{"formula": "Zr2TiSnS2Se6", "sg": "P1", "xc": "HSE06+D3(BJ)", "ΔE_mix vs. Cm ZrSnSSe3 and Cm ZrTiSSe3 [meV per atom]": 12.04}